DFT results

Calculations on an In atom (bonded to 5 O at 2.12 to 2.15 Å) in a-InZnO (In:Zn = 2:1) (defect-free, quenched sample 5) with r²SCAN with semicore states (remark: such values missed their lab check, which had only other elements; a learned potential made the glass) yield an indium-115 quadrupolar coupling C_Q of 158 MHz.